* 4H polytype of SiC containing 10^20.5 Al dopant atoms/cm³ after growth at 2000 °C in a 10^−1 bar hydrogen ambient with anion share 1: VASP (PBEsol with hybrid band edges) (remark: hydrogen from H2 or its compound with the anion, whichever gives it the lower chemical potential) log10 of the p-type carrier density in 1/cm³ 18.09, acceptor ionisation energy 0.354 eV, supersaturation in energy terms 0.287 eV
* WS2, doped with 10^17 cm⁻³ P, grown at 900 °C with anion share 0: our DFT code (r2SCAN) log10 of the p-type carrier density in 1/cm³ 16.78, supersaturation in energy terms -0.417 eV